First-principles data

We ran r2SCAN+rVV10 on an isolated Al₂O₃(100) slab of 6 cation layers built from the θ phase (C2/m) (indexed on a 11.8 × 2.9 × 5.6 Å cell, in-plane lattice relaxed, with areas as cut, bare) (remark: not checked against measurements; the k-mesh can miss a band edge) and found that its mean IE of the two faces is 7.18 eV, its Eea averaged over the two sides is 1.85 eV and its calculated band gap Eg (counting any surface states) is 5.3 eV.
When a free-standing (111) slab of nonpolar orthorhombic (Pbcn) ZrO₂ with 5 cation layers (indexed on a 5.0 × 5.6 × 5.2 Å cell, in-plane lattice relaxed, with areas as cut, bare) is calculated with one-shot HSE06 on r2SCAN+rVV10 orbitals and geometries (remark: not checked against measurements; the Pbcn crystal isn't quite a minimum; the film left that phase as it relaxed, and what it became depends on the search; the k-mesh can miss a band edge), the mean IE of the two faces is 7.91 eV, the Eea averaged over the two sides is 2.24 eV and the calculated band gap Eg (counting any surface states) is 5.7 eV.
We ran one-shot HSE06 on r2SCAN+rVV10 orbitals and geometries on an isolated slab with 6 metal-atom layers built from bulk antipolar Pbca HfO₂ in the (100) orientation (indexed on a 10.0 × 5.2 × 5.0 Å cell, with 2 × (O added as a peroxide) on each face per 26 Å² cell) (remark: not checked against measurements; the k-mesh can miss a band edge) and found that its ionisation energy on the higher-vacuum-level side is 8.82 eV, its ionisation energy I measured to the lower of the slab's two vacuum levels is 7.49 eV, its EEA on the high-vacuum-level side of the film is 4.42 eV, its E_vac − E_CBM on the side where the vacuum level is lower is 3.09 eV and its calculated band gap Eg (counting any surface states) is 4.4 eV.
When a (100)-oriented freestanding β-Ga₂O₃ (C2/m) film 2 cation layers thick (indexed on a 12.2 × 3.0 × 5.8 Å cell, bare) is calculated with HSE06 on r2SCAN+rVV10 geometries (remark: this method missed its lab check; the k-mesh can miss a band edge), the ionisation potential from the bulk valence band maximum averaged over the two faces is 8.17 eV.
When a freestanding Hf₀.₅Zr₀.₅O₂ membrane with (001) faces and 6 cation layers, derived from the tetragonal P42/nmc polymorph (indexed on a 3.6 × 3.6 × 5.2 Å cell, Hf and Zr in alternate planes, with 1 × (O replaced by NH) on each face per 26 Å² cell) is calculated with one-shot HSE06 on r2SCAN+rVV10 orbitals and geometries (remark: not checked against measurements; sensitive to the arrangement of H; the k-mesh can miss a band edge), the mean IE of the two faces is 6.36 eV, the Eea averaged over the two sides is 2.15 eV and the calculated band gap Eg (counting any surface states) is 4.2 eV.
When an unsupported 4-cation-layer slab model of the rutile (P42/mnm) GeO₂ (110) surface (at -2% biaxial strain, bare) is calculated with one-shot HSE06 on r2SCAN+rVV10 orbitals and geometries (remark: not checked against measurements; the k-mesh can miss a band edge), the mean IE of the two faces is 9.28 eV, the Eea averaged over the two sides is 5.47 eV and the calculated band gap Eg (counting any surface states) is 3.8 eV.
We ran r2SCAN+rVV10 on anatase TiO₂ (100) (bulk I41/amd, free-standing slab, 8 cation layers) (2×1 cell, with 4 × (O replaced by 2 F) on each face per 72 Å² cell) (remark: not checked against measurements; the k-mesh can miss a band edge) and found that its mean IE of the two faces is 9.70 eV, its Eea averaged over the two sides is 6.97 eV and its calculated band gap Eg (counting any surface states) is 2.7 eV.
When a free-standing (100) film of 6 cation layers cut from polar orthorhombic (Pca21) Hf0.5Zr0.5O2 (polar axis c, Hf and Zr in alternate planes, 1×2 cell, bare, doped with 1 Si for Hf per 51 Å² cell, dopants in the outermost cation layer at the face with the lower vacuum level before doping) is calculated with one-shot HSE06 on r2SCAN+rVV10 orbitals and geometries (remark: not checked against measurements; the doped film is only metastable; the k-mesh can miss a band edge), the ionisation energy (face with the higher vacuum level before doping) is 8.36 eV, the ionisation energy (face with the lower vacuum level before doping) is 8.10 eV, the electron affinity (face with the higher vacuum level before doping) is 3.01 eV, the electron affinity (face with the lower vacuum level before doping) is 2.76 eV and the calculated band gap Eg (counting any surface states) is 5.3 eV.